Computed values

Crystal	Space group	System	Functional	Result
ordered Sn₀.₅Ge₀.₅Te	R3m	spin-restricted	r2SCAN+rVV10	mass per unit volume 6.28 g/cm3; E_coh 3.28 eV per atom
HoPd₃S₄(1 1 0) surface	Pm3̄n	-	r²SCAN	surface energy σ 0.9 J/m^2
chalcopyrite LiGaTe₂	-	-	r²SCAN	mass per unit volume 4.59 g/cm3; energy relative to competing phases -30 meV per atom; E_coh 2.98 eV per atom
Rb₂₄La₇WSb₁₆O₄₈	Cm	-	r²SCAN	volume per atom 21 Å^3/atom